Calculated properties

Crystal & Case & Functional & Remark & Result \\
\hline
N dopant on the O sublattice at the (100)-plane 180° domain wall in tetragonal PbTiO$_{3}$ & coherently strained on SrTiO$_{3}$, defect in the -1 charge state at (0.5, 0, 0.5) of the non-polar reference cell, areal defect density on the wall 1/65 Å⁻² & PBEsol on r2SCAN+rVV10 geometries & not checked against measurements; uncorrected for its images' field, which can attract the wall & defect–wall interaction energy, with attraction counted as positive 0.048 eV; magnitude of the defect energy difference between the two domains 0.000 eV \\
a vacancy of O at the 180° domain wall on (110) in polar orthorhombic (Pca21) HfO2 & with the tetragonal pattern reversed and the polar layers in register, charge 0, defect at (0.25, 0.75, 0.25) of the non-polar parent's cell, 3-fold O site, one defect per 73 Å² of wall & HSE06 on r2SCAN+rVV10 geometries & not checked against measurements & defect–wall interaction energy, with attraction counted as positive 0.321 eV; magnitude of the defect energy difference between the two domains 0.003 eV \\
Y substituting for Hf paired with an O vacancy at the 180° domain wall on (100) in polar orthorhombic (Pca2₁) Hf$_{0.5}$Zr$_{0.5}$O$_{2}$ & tetragonal pattern inverted, polar layers in registry, alternating-layer cation order along c, q = +1, defect sites (0, 0, 0) and (0.25, -0.25, -0.25) in the nonpolar reference cell, 3-coordinate O site, 1 complex per 51 Å² of DW & HSE06 on r2SCAN+rVV10 geometries & not checked against measurements; the defect changes its form as the wall passes; a layer can be half reversed, so the wall's places are only nominal; a lower state, in which the wall leaves or distant rows reverse, isn't counted; the wall slides freely from some places; the wall is held partway through a step, so it depends on the defects' spacing; uncorrected for its images' field, which can attract the wall & defect–wall interaction energy, with attraction counted as positive 1.014 eV \\
N in place of O at the 180° domain wall on (110) in polar orthorhombic (Pca21) Hf0.5Zr0.5O2 & with the tetragonal pattern reversed and the polar layers in register, cations ordered in planes that alternate along c, charge -1, defect at (0.25, 0.75, 0.25) of the non-polar parent's cell, 3-fold O site, one defect per 74 Å² of wall & LDA on r2SCAN+rVV10 geometries & not checked against measurements; uncorrected for its images' field, which can attract the wall & defect–wall interaction energy, with attraction counted as positive -0.005 eV; magnitude of the defect energy difference between the two domains 0.000 eV \\
substitutional aluminum at the Hf site in the 180° polarization domain wall lying on (100) in Pca2_1 HfO$_{2}$ & DW type: tetragonal pattern conserved with no polar-layer offset, charge: -1, defect position in nonpolar parent cell: (0, 0, 0), DW area per defect: 51 Å² & LDA on r2SCAN+rVV10 geometries & not checked against measurements; the fixed cell favours places midway through a step; uncorrected for its images' field, which can attract the wall & defect–wall interaction energy, with attraction counted as positive 0.106 eV \\
Al_Zn at the 180° (21$\bar{3}$0) domain wall in wurtzite ZnO & IDB*-type boundary kinked every 2½ cells, advancing by displacement of its kinks, defect in the +1 charge state, 89 Å² of wall per defect & HSE06 on r2SCAN+rVV10 geometries & not checked against measurements; uncorrected for its images' field, which can attract the wall & defect–wall interaction energy, with attraction counted as positive 0.115 eV; magnitude of the defect energy difference between the two domains 0.002 eV \\
a vacancy of O at the 180° domain wall on (010) in polar orthorhombic (Pca21) Hf0.5Zr0.5O2 & with the tetragonal pattern reversed and the polar layers in register, which is locally Pbca, cations ordered in planes that alternate along c, at +1% biaxial strain across the polar axis, charge 0, defect at (0.25, 0.25, 0.25) of the non-polar parent's cell, 4-fold O site, one defect per 53 Å² of wall & r2SCAN+rVV10 & not checked against measurements & defect–wall interaction energy, with attraction counted as positive 0.009 eV; magnitude of the defect energy difference between the two domains 0.019 eV \\
vacant N site at the (21$\bar{3}$0)-oriented 180° domain wall in w-AlN & IDB*-type boundary kinked every 2½ cells, advancing by displacement of its kinks, defect in the +3 charge state, 123 Å² of wall per defect & PBEsol on r2SCAN+rVV10 geometries & not checked against measurements; uncorrected for its images' field, which can attract the wall & defect–wall interaction energy, with attraction counted as positive 0.499 eV; magnitude of the defect energy difference between the two domains 0.000 eV \\
substitutional magnesium at the Hf site in the 180° polarization domain wall lying on (010) in Pca2_1 HfO$_{2}$ & sign-flipped tetragonal distortion, zero polar-layer shift, Pbca-like at the wall, q = -2, defect at x = 0, y = 0, z = 0 of the nonpolar parent cell, areal density 1/(53 Å²) on the wall & HSE06 on r2SCAN+rVV10 geometries & not checked against measurements; uncorrected for its images' field, which can attract the wall & defect–wall interaction energy, with attraction counted as positive 0.043 eV; magnitude of the defect energy difference between the two domains 0.001 eV \\
head-to-tail 90° (101) domain wall in tetragonal PbTiO$_{3}$ containing a substitutional Sr_Pb defect & charge state 0, defect at fractional coordinates (0, 0, 0) of the nonpolar parent cell, one defect per 89 Å² of domain wall & HSE06 on r2SCAN+rVV10 geometries & not checked against measurements & defect–wall interaction energy, with attraction counted as positive 0.024 eV; magnitude of the defect energy difference between the two domains 0.001 eV \\
N in place of O at the 180° domain wall on (010) in polar orthorhombic (Pca21) HfO2 & with the tetragonal pattern kept and the polar layers in register, at -1% biaxial strain across the polar axis, charge -1, defect at (0.25, 0.75, 0.25) of the non-polar parent's cell, 3-fold O site, one defect per 53 Å² of wall & HSE06 on r2SCAN+rVV10 geometries & not checked against measurements; the wall slides freely from some places; the wall is held partway through a step, so it depends on the defects' spacing; uncorrected for its images' field, which can attract the wall & defect–wall interaction energy, with attraction counted as positive 0.290 eV \\
Hf_Nb at the 180° (11$\bar{2}$0) DW in R3c-LiNbO$_{3}$ & Y-wall, charge state -1, defect site (0.5, 0.5, 0.5) in rhombohedral coordinates of the non-polar reference structure, 82 Å² wall area per defect & PBEsol on r2SCAN+rVV10 geometries & not checked against measurements; uncorrected for its images' field, which can attract the wall & defect–wall interaction energy, with attraction counted as positive 0.099 eV; magnitude of the defect energy difference between the two domains 0.003 eV \\